First-principles data

1. protactinium uranium selenide Pa2U2Se7 (Imm2): r2SCAN closest Pa–Se contact distance 2.87 Å, closest U–Se contact distance 2.87 Å
2. Rb2CaPbBi2 intermetallic (Ibam): r2SCAN+rVV10 closest Ca–Bi contact distance 3.21 Å, closest Pb–Bi contact distance 3.30 Å, closest Rb–Bi contact distance 3.79 Å
3. AmI3 (R-3): r2SCAN+rVV10 closest Am–I contact distance 3.09 Å
4. Ca2PoF2 (I4/mmm): r2SCAN closest Ca–F contact distance 2.36 Å, closest Ca–Po contact distance 3.43 Å
5. LiScIn2I6 (R3): r2SCAN+rVV10 closest Sc–I contact distance 2.87 Å, closest Li–I contact distance 2.90 Å, closest In–I contact distance 3.46 Å
6. Sc2MgAu3 intermetallic (P4/mmm): r2SCAN closest Sc–Au contact distance 2.88 Å, closest Mg–Au contact distance 2.90 Å
7. TaP4S6Cl5 (P-1): r2SCAN+rVV10 closest P–S contact distance 1.99 Å, closest Ta–Cl contact distance 2.29 Å
8. Eu2NiRhIn4 (Amm2): r2SCAN closest Ni–In contact distance 2.69 Å, closest Rh–In contact distance 2.78 Å, closest Eu–Rh contact distance 2.89 Å, closest Eu–Ni contact distance 2.90 Å
9. RaCu3O4 (Cmmm): r2SCAN closest Cu–O contact distance 1.91 Å, closest Ra–O contact distance 2.90 Å
10. Ge2SiF8 (C2/m): r2SCAN+rVV10 closest Si–F contact distance 1.68 Å, closest Ge–F contact distance 1.88 Å
11. platinum indium arsenide Pt8In2As (P4/mmm): r2SCAN closest Pt–As contact distance 2.52 Å, closest Pt–In contact distance 2.83 Å, closest Pt–Pt contact distance 2.83 Å
12. C17H19IN2O (P-1): r2SCAN+rVV10 closest C–H contact distance 1.08 Å, closest C–O contact distance 1.24 Å, closest C–N contact distance 1.35 Å, closest C–C contact distance 1.37 Å, closest C–I contact distance 2.11 Å
13. MgAuBi intermetallic (F-43m): r2SCAN+rVV10 closest Au–Bi contact distance 2.86 Å, closest Mg–Au contact distance 2.86 Å
14. Zr4GaC2Bi (P-6m2): r2SCAN closest Zr–C contact distance 2.31 Å, closest Zr–Ga contact distance 2.98 Å, closest Zr–Bi contact distance 3.14 Å
15. Fe6Ga5 intermetallic (C2/m): r2SCAN closest Fe–Ga contact distance 2.47 Å
16. Y2BC (C2/m): r2SCAN+rVV10 closest B–C contact distance 1.50 Å, closest Y–C contact distance 2.35 Å
17. CaPd6Au5 intermetallic (Immm): r2SCAN closest Pd–Au contact distance 2.76 Å, closest Ca–Pd contact distance 2.87 Å
18. C26H36N2O6P2 (P-1): r2SCAN+rVV10 closest C–H contact distance 1.08 Å, closest C–C contact distance 1.39 Å, closest C–O contact distance 1.45 Å, closest C–N contact distance 1.46 Å, closest P–O contact distance 1.47 Å
19. calcium germanide Ca3Ge (Cmcm): r2SCAN closest Ca–Ge contact distance 3.09 Å
20. potassium gold oxide K4AuO4 (I4/m): r2SCAN closest Au–O contact distance 1.98 Å, closest K–O contact distance 2.55 Å
21. Ba6PtP2 (C2/m): r2SCAN+rVV10 closest Ba–Pt contact distance 3.11 Å, closest Ba–P contact distance 3.14 Å
22. vanadium platinum arsenide V12Pt3As (Pmmm): r2SCAN closest V–V contact distance 2.32 Å, closest V–As contact distance 2.62 Å, closest V–Pt contact distance 2.64 Å
23. ZnIn8 intermetallic (I4/mmm): r2SCAN closest In–In contact distance 3.18 Å, closest Zn–In contact distance 3.21 Å
24. Fe5Al2Si (I4/mmm): r2SCAN closest Fe–Fe contact distance 2.44 Å, closest Fe–Si contact distance 2.44 Å, closest Fe–Al contact distance 2.54 Å
25. magnesium platinum indium germanide Mg4Pt2InGe (P-6m2): r2SCAN closest Pt–Ge contact distance 2.60 Å, closest Pt–In contact distance 2.60 Å, closest Mg–Pt contact distance 2.80 Å
26. YZrTe4 (P2/m): r2SCAN+rVV10 closest Zr–Te contact distance 2.90 Å, closest Y–Te contact distance 3.03 Å
27. strontium rhodium platinum silicide SrRhPtSi2 (I-4m2): r2SCAN closest Pt–Si contact distance 2.44 Å, closest Rh–Si contact distance 2.44 Å, closest Sr–Si contact distance 3.22 Å
28. SrCuZnP2O8 (P-1): r2SCAN closest P–O contact distance 1.51 Å, closest Cu–O contact distance 1.92 Å, closest Zn–O contact distance 1.96 Å, closest Sr–O contact distance 2.51 Å
29. Au4InGa2 intermetallic (R-3m): r2SCAN closest Au–Ga contact distance 2.56 Å, closest Au–Au contact distance 2.85 Å, closest Au–In contact distance 2.85 Å
30. NaCaCoF6 (C2): r2SCAN+U closest Co–F contact distance 1.90 Å, closest Na–F contact distance 2.19 Å, closest Ca–F contact distance 2.23 Å
31. WRhIr2 intermetallic (Amm2): r2SCAN closest Ir–Ir contact distance 2.70 Å, closest Rh–Ir contact distance 2.70 Å, closest W–Ir contact distance 2.70 Å, closest W–Rh contact distance 2.70 Å
32. Mg4MnNb3N8 (R-3m): r2SCAN closest Nb–N contact distance 2.13 Å, closest Mn–N contact distance 2.17 Å, closest Mg–N contact distance 2.20 Å